Simulation summary

dinickel silicide (Pnma), vacancy-assisted lanthanum migration, at a Ni lattice site with a paired Ni vacancy, cell axes ordered b < a < c / optB86b-vdW on r2SCAN geometries (remark: not checked against measurements; the host rearranges differently round the pair and the lone vacancy; in the lowest pair an atom of Si has filled the Ni vacancy and left its own site empty) / solute-vacancy binding energy (positive if they attract) 1.44 eV
baddeleyite (zirconium(IV) oxide), (C(O)–Ga(Zr)) defect complex, charge +2, spin 1/2, on the O site with 3 Zr at a mean 2.09 Å, about C1 symmetry, nucleus: C with 2 O at 1.34 Å, 1 Ga at 1.90 Å and 1 Zr at 2.68 Å, part of the defect and with the most spin / HSE06 / principal ¹³C hyperfine value (smallest in size) 4.84 MHz / principal ¹³C hyperfine value (middle in size) 6.99 MHz / principal ¹³C hyperfine value (largest in size) 143 MHz / core-polarization part of the isotropic ¹³C hyperfine coupling -50.7 MHz
a-InGaZnO (In:Ga:Zn = 1:3:2), O atom (bonded to 1 In, 2 Ga and 1 Zn; 3.31 Å from the defect) at an O vacancy (charge +2; the missing O was bonded to 2 In, 1 Ga and 1 Zn; nearest metals Zn at 2.2 Å, In at 2.3 Å, In at 2.3 Å, Ga at 2.9 Å and Ga at 3.2 Å) / HSE06 on r2SCAN geometries (remark: such values missed their lab check; a learned potential made the glass) / quadrupole coupling C_Q of ¹⁷O 2.56 MHz
hafnium zirconate (Pc), (Si(Hf)–W(Hf)) defect complex, polar orthorhombic phase, Hf and Zr in alternate (001) planes, charge 0, spin 1, about C1 symmetry, nucleus: O with 1 W at 2.08 Å, 2 Zr at 2.15 to 2.23 Å and 1 Hf at 2.24 Å, 2.08 Å from the atom with the most spin / r2SCAN on HSE06 geometries (remark: in a test radical the isotropic part was over 25% off the all-electron value) / isotropic ¹⁷O hyperfine coupling a -2.09 MHz / axial ¹⁷O hyperfine coupling b (A∥ = a + 2b) 1.70 MHz